Computed values

Al2Co9V in P4/mmm, neutral Al on the vanadium site (Al_V), 48-atom cell
functional: DFT-r2SCAN
remark: doubtful
mean outward shift of the defect site's first shell of neighbours: 0.015 Å
largest shift of a host atom: 0.018 Å

BiCa3O6 in R-3, neutral missing Bi atom (VBi) (site 2 of 2), 40-atom cell
functional: DFT-r2SCAN
mean outward shift of the defect site's first shell of neighbours: -0.552 Å
largest shift of a host atom: 1.823 Å

WRu5Si4 in P4/mmm, neutral Si-on-Ru antisite (14-fold site), 40-atom cell
functional: DFT-r2SCAN
mean outward shift of the defect site's first shell of neighbours: 0.029 Å
largest shift of a host atom: 0.112 Å

Ru5Mo2W in Fmm2, neutral Mo on the W site (MoW), 32-atom cell
functional: DFT-r2SCAN
mean outward shift of the defect site's first shell of neighbours: 0.000 Å
largest shift of a host atom: 0.008 Å

NiRhTi2Sb2 in R3m, neutral missing Ti atom (VTi) (10-fold site), 24-atom cell
functional: DFT-r2SCAN
mean outward shift of the defect site's first shell of neighbours: -0.001 Å
largest shift of a host atom: 0.111 Å

Ni6PtCo in P4/mmm, neutral Pt on the Ni site (PtNi) (next to 4 Co and 8 Ni), 32-atom cell
functional: DFT-PBEsol
mean outward shift of the defect site's first shell of neighbours: 0.051 Å
largest shift of a host atom: 0.056 Å

Ga3ZnCo4 in P4/mmm, neutral missing Co atom (VCo) (next to 4 Ga and 4 Zn), 32-atom cell
functional: DFT-PBEsol
mean outward shift of the defect site's first shell of neighbours: -0.061 Å
largest shift of a host atom: 0.069 Å

Al3GaSb4 in Amm2, neutral missing Sb atom (VSb) (next to 2 Al and 2 Ga), 32-atom cell
functional: DFT-r2SCAN
mean outward shift of the defect site's first shell of neighbours: -0.273 Å
largest shift of a host atom: 0.545 Å

Nb7Ta in I4/mmm, neutral missing Nb atom (VNb) (site 1 of 3), 32-atom cell
functional: DFT-r2SCAN
mean outward shift of the defect site's first shell of neighbours: -0.041 Å
largest shift of a host atom: 0.051 Å

CrTi2NbN4 in R3m, neutral N vacancy (next to 6 Ti), 32-atom cell
functional: DFT-r2SCAN
mean outward shift of the defect site's first shell of neighbours: 0.059 Å
largest shift of a host atom: 0.108 Å

In6AuPd5 in P2/m, neutral Au on the Pd site (AuPd) (site 1 of 3), 24-atom cell
functional: DFT-r2SCAN
mean outward shift of the defect site's first shell of neighbours: 0.025 Å
largest shift of a host atom: 0.059 Å

Mg2NaKP2 in P4mm, neutral missing Mg atom (VMg), 24-atom cell
functional: DFT-r2SCAN
mean outward shift of the defect site's first shell of neighbours: 0.092 Å
largest shift of a host atom: 0.172 Å

AlCuPtZr in F-43m, neutral missing Al atom (VAl), 32-atom cell
functional: DFT-r2SCAN
mean outward shift of the defect site's first shell of neighbours: -0.310 Å
largest shift of a host atom: 2.770 Å

NiInAg2F8 in P2/m, neutral missing Ag atom (VAg), 24-atom cell
functional: rVV10
mean outward shift of the defect site's first shell of neighbours: 0.047 Å
largest shift of a host atom: 0.188 Å

CrTa2C3 in P-3m1, neutral Cr on the Ta site (CrTa) (site 1 of 3), 48-atom cell
functional: DFT-r2SCAN
mean outward shift of the defect site's first shell of neighbours: -0.026 Å
largest shift of a host atom: 0.048 Å

Ga7InAs2Sb6 in P1, neutral missing Ga atom (VGa) (site 1 of 7), 32-atom cell
functional: DFT-PBEsol
mean outward shift of the defect site's first shell of neighbours: -0.371 Å
largest shift of a host atom: 0.456 Å

In3GaAl3P7 in Cm, neutral P vacancy (site 7 of 7), 42-atom cell
functional: DFT-r2SCAN
mean outward shift of the defect site's first shell of neighbours: -0.310 Å
largest shift of a host atom: 0.513 Å

Ge2SeTe in R3m, neutral missing Te atom (VTe), 28-atom cell
functional: r²SCAN+rVV10
mean outward shift of the defect site's first shell of neighbours: -0.132 Å
largest shift of a host atom: 0.316 Å

AlCu3Ti4 in P4mm, neutral missing Cu atom (VCu) (site 3 of 3), 32-atom cell
functional: DFT-r2SCAN
mean outward shift of the defect site's first shell of neighbours: -0.067 Å
largest shift of a host atom: 0.146 Å

SnGe2SiO8 in Cmmm, neutral Sn on the Ge site (SnGe), 24-atom cell
functional: DFT-r2SCAN
mean outward shift of the defect site's first shell of neighbours: 0.103 Å
largest shift of a host atom: 0.129 Å

NaBaTa2O6 in Cmmm, neutral Na-on-Ta antisite, 30-atom cell
functional: DFT-r2SCAN
mean outward shift of the defect site's first shell of neighbours: 0.152 Å
largest shift of a host atom: 0.403 Å

Zr8CO3 in C2/m, neutral missing Zr atom (VZr) (site 2 of 3), 36-atom cell
functional: DFT-r2SCAN
mean outward shift of the defect site's first shell of neighbours: 0.136 Å
largest shift of a host atom: 0.153 Å

Al4AgNiCo2 in Cmmm, neutral Ag on the Al site (AgAl), 32-atom cell
functional: DFT-r2SCAN
remark: doubtful: the result may have an error that comes from the set-up or the analysis
mean outward shift of the defect site's first shell of neighbours: 0.058 Å

AlPd6Ba2B in C2/m, neutral missing Ba atom (VBa), 30-atom cell
functional: DFT-PBEsol
mean outward shift of the defect site's first shell of neighbours: -0.108 Å
largest shift of a host atom: 0.459 Å

Ta2ZrBa3O9 in P4/mmm, neutral missing O atom (VO) (site 3 of 4), 30-atom cell
functional: DFT-r2SCAN
mean outward shift of the defect site's first shell of neighbours: -0.004 Å
largest shift of a host atom: 0.013 Å

GaRuSc in P-62m, neutral Ga on the Sc site (GaSc), 27-atom cell
functional: DFT-r2SCAN
mean outward shift of the defect site's first shell of neighbours: -0.033 Å
largest shift of a host atom: 0.086 Å

SrCu7O12 in Im-3, neutral O vacancy, 40-atom cell
functional: DFT-r2SCAN
mean outward shift of the defect site's first shell of neighbours: 0.064 Å
largest shift of a host atom: 0.143 Å

In3Sc2YN6 in P4/mmm, neutral missing In atom (VIn) (site 2 of 2), 48-atom cell
functional: DFT-r2SCAN
mean outward shift of the defect site's first shell of neighbours: 0.120 Å
largest shift of a host atom: 0.159 Å

SnGe2SSe2 in P3m1, neutral Sn-on-S antisite (next to 3 Ge and 3 Sn), 36-atom cell
functional: DFT-r2SCAN
mean outward shift of the defect site's first shell of neighbours: -0.008 Å
largest shift of a host atom: 0.324 Å

Al3NP2 in P63mc, neutral missing Al atom (VAl) (next to 1 N), 48-atom cell
functional: DFT-r2SCAN
remark: doubtful: the result may have an error that comes from the set-up or the analysis
mean outward shift of the defect site's first shell of neighbours: 0.198 Å

Al2GaAsSb2 in Cm, neutral Sb on the Al site (SbAl) (next to 1 As and 3 Sb), 36-atom cell
functional: DFT-r2SCAN
mean outward shift of the defect site's first shell of neighbours: 0.262 Å
largest shift of a host atom: 0.434 Å

InRuLa in P31m, neutral In on the Ru site (InRu) (next to 6 In and 3 La), 27-atom cell
functional: DFT-r2SCAN
mean outward shift of the defect site's first shell of neighbours: 0.111 Å
largest shift of a host atom: 0.344 Å